Simulation summary

Within r2SCAN+rVV10, an unsupported (111) nanosheet comprising 5 cationic layers of c-ZrO2 (Fm-3m) (with 2 × (O replaced by NH) on each face per 45 Å² cell) (remark: not checked against measurements; the film left that phase as it relaxed, and what it became depends on the search) is found to have a change from the bulk in the spacing between cation layers 1 and 2 (counted from the surface, mean of both faces) of 0.3 % and a change from the bulk in the spacing between cation layers 2 and 3 (counted from the surface, mean of both faces) of 1.7 %. Within r2SCAN+rVV10, a free-standing (110)-cut slab of CaF₂-type CeO2 (Fm-3m) containing 8 cation planes (with 2 HCl taken up on each face per 42 Å² cell) (remark: not checked against measurements; sensitive to the arrangement of H) is found to have a change from the bulk in the spacing between cation layers 1 and 2 (counted from the face with the higher vacuum level) of -3.5 %, a change from the bulk in the spacing between cation layers 2 and 3 (counted from the face with the higher vacuum level) of 1.1 %, a change from the bulk in the spacing between cation layers 3 and 4 (counted from the face with the higher vacuum level) of -0.2 %, a change from the bulk in the spacing between cation layers 4 and 5 (counted from the face with the higher vacuum level) of 0.2 %, a change from the bulk in the spacing between cation layers 5 and 6 (counted from the face with the higher vacuum level) of -0.2 % and a change from the bulk in the spacing between cation layers 6 and 7 (counted from the face with the higher vacuum level) of 1.1 %. a freestanding TiO2 thin film with (100) surfaces and 6 cation layers derived from the orthorhombic α-PbO2-type structure (Pbcn) (indexed on a 4.5 × 5.5 × 4.9 Å cell, with 3 H2O taken up on each face per 27 Å² cell) was studied in r2SCAN+rVV10 (remark: not checked against measurements), where its change from the bulk in the spacing between cation layers 1 and 2 (counted from the surface, mean of both faces) equals 0.3 %, its change from the bulk in the spacing between cation layers 2 and 3 (counted from the surface, mean of both faces) equals -0.2 % and its change from the bulk in the spacing between cation layers 3 and 4 (counted from the surface, mean of both faces) equals -0.1 %.